## Ni4AuIn (F-43m, no. 216), V_In×, 24-atom cell
r²SCAN results
remark: not the ground state; doubtful
mean radial displacement of the defect's first coordination shell (positive outward): -0.047 Å
displacement d_max of the most displaced host atom: 0.261 Å

## RbHg2F5 (Immm, no. 71), V_Hg×, 32-atom cell
r²SCAN results
mean radial displacement of the defect's first coordination shell (positive outward): 0.221 Å
displacement d_max of the most displaced host atom: 0.373 Å

## ordered Ga0.4Al0.6P0.5Sb0.5 (P1, no. 1), V_Sb× (site 3 of 5), 40-atom cell
r²SCAN results
mean radial displacement of the defect's first coordination shell (positive outward): -0.083 Å
displacement d_max of the most displaced host atom: 0.465 Å

## Ti3Mo2Al2C3 (R3m, no. 160), V_Mo× (site 1 of 2), 40-atom cell
r²SCAN results
mean radial displacement of the defect's first coordination shell (positive outward): 0.023 Å
displacement d_max of the most displaced host atom: 0.081 Å

## Heusler HfCo2Ga, Co_Hf×, 32-atom cell
r²SCAN results
mean radial displacement of the defect's first coordination shell (positive outward): -0.126 Å
displacement d_max of the most displaced host atom: 0.126 Å

## BaAuGa (P2_13, no. 198), V_Ba×, 24-atom cell
GGA-PBEsol results
mean radial displacement of the defect's first coordination shell (positive outward): -0.017 Å
displacement d_max of the most displaced host atom: 0.195 Å

## InGa3P2As2 (Amm2), neutral Ga vacancy (site 1 of 2), 32-atom cell
r²SCAN results
mean radial displacement of the defect's first coordination shell (positive outward): -0.137 Å
displacement d_max of the most displaced host atom: 0.354 Å

## Hg2Zn4SeTe5 (P3m1, no. 156), V_Te× (site 2 of 5), 48-atom cell
HSE results
mean radial displacement of the defect's first coordination shell (positive outward): -0.357 Å
displacement d_max of the most displaced host atom: 0.708 Å